Simulation summary

| formula | case | functional | remark | ΔEB(Ga 1s, initial state) with respect to the pristine-film Ga average [eV] | change in the atom's initial-state Ga 1s binding energy on introducing the defect [eV] |
|---|---|---|---|---|---|
| a-In-Ga-O (cation ratio In:Ga = 1:5) | Ga atom (with a share of the trapped electrons; neighbours O at 1.84, 1.90 and 1.94 Å; nearest metal Ga at 2.42 Å; 1.64 Å from the defect) at an O vacancy (charge 0; the missing O was bonded to 3 Ga; nearest metals Ga at 1.5 Å, Ga at 1.6 Å, Ga at 2.3 Å, In at 3.5 Å and Ga at 3.7 Å) | r2SCAN | not checked against measurements; a learned potential made the glass; with the core hole its sign may differ | 0.09 | -0.06 |